Simulation summary

When B2 RuTi is calculated with MACE-MPA-0 (machine-learned potential) (remark: without LO-TO splitting), the highest zone-center phonon frequency is 209 cm-1.
We ran PBE0@PBE on tetragonal Hf<sub>2</sub>SnSrO<sub>6</sub> (P4/mmm) and found that its calculated band gap is 4.9 eV.
We ran PBEsol on TaPd2 (Immm) and found that its bulk modulus is 233 GPa.
We ran r²SCAN+rVV10 on monoclinic ordered SnSe<sub>0.25</sub>S<sub>0.75</sub> (Cm) (Cm order with 50% unlike pairs) and found that its volume is 25 Å³/atom.